LaZn (space group Pnma, #62)
functional: r²SCAN
ε_2 at 3 eV excluding the intraband (Drude) term: 7.0
ε_2 at 5 eV excluding the intraband (Drude) term: 5.5